Crystal & Space group & Case & Method & Remark & Isotropic part of the nitrogen-14 hyperfine tensor [MHz] & ¹⁴N dipolar HFCC A$_{dip}$ (A∥ = A$_{iso}$ + 2A_dip) [MHz] & ¹⁴N nuclear quadrupole coupling constant [MHz] & net unpaired spin inside the atomic Voronoi polyhedron [electrons] \\
\hline
wurtzite AlN & P63mc & Mg on Al's site next to Zn on Al's site, charge +1, spin 3/2, about C1 symmetry, nucleus: N with 3 Al at 1.88 to 1.92 Å and 1 Zn at 2.02 Å, 6.11 Å from the atom with the most spin & PBEsol on HSE06 geometries & the ground state is unsure & 2.69 & 4.37 & 2.76 & 0.307 \\